Computed values

| crystal | symmetry | case | functional | isomer shift (IS) at the Sn site relative to CaSnO3 or SnO2 [mm/s] | tin quadrupole splitting Δ [mm/s] | Vzz at the Sn nucleus [×10²¹ V/m²] | asymmetry parameter of the electric field gradient at Sn |
|---|---|---|---|---|---|---|---|
| KZrSnF7 | Pmna | 119Sn Mössbauer spectrum | r2SCAN meta-GGA | 3.61 | 1.68 | -20.1 | 0.18 |
| La4Ru2Sn | Cc | 119Sn Mössbauer spectrum | r2SCAN meta-GGA | 1.88 | 1.15 | -12.3 | 0.90 |
| Ni12SnSb3 | P4/mmm | 119Sn Mössbauer spectrum | r2SCAN meta-GGA | 1.37 | 0.02 | -0.27 | 0.00 |
| Ca2Pb3SnTe6 | C2/m | 119Sn Mössbauer spectrum | r2SCAN+rVV10 | 3.61 | -0.08 | 0.94 | 0.21 |
| Ba2MgSn6 | P-3m1 | 119Sn Mössbauer spectrum | r2SCAN meta-GGA | 2.35 | 1.10 | -11.6 | 0.96 |
| Ru2ZrSn | P4/mmm | 119Sn Mössbauer spectrum | r2SCAN meta-GGA | 1.20 | -0.79 | 9.54 | 0.00 |
| TlYSn2Cl8 | P-1 | 119Sn Mössbauer spectrum | r2SCAN+rVV10 | 3.95 | 1.19 | -14.3 | 0.18 |
| YAuSnSe3 | Pnma | 119Sn Mössbauer spectrum | r2SCAN+rVV10 | 3.25 | -0.82 | 8.76 | 0.89 |
| ScMgZnSn | Pmmm | 119Sn Mössbauer spectrum | r2SCAN meta-GGA | 1.84 | -1.44 | 16.4 | 0.59 |
| Zr6PdSn2 | P-62m | 119Sn Mössbauer spectrum | r2SCAN meta-GGA | 1.71 | -1.14 | 13.7 | 0.00 |
| calcium orthostannate | Pbam | 119Sn Mössbauer spectrum | r2SCAN meta-GGA | 0.27 | 1.19 | -13.1 | 0.77 |
| Sr2ZnSnO5 | Cmc2_1 | 119Sn Mössbauer spectrum | r2SCAN meta-GGA | 0.36 | -0.95 | 10.3 | 0.84 |
| La2YSnC | P4/mmm | 119Sn Mössbauer spectrum | r2SCAN meta-GGA | 1.77 | 0.57 | -6.93 | 0.00 |
| YSnBi | Cmcm | 119Sn Mössbauer spectrum | r2SCAN+rVV10 | 2.13 | 1.45 | -15.6 | 0.88 |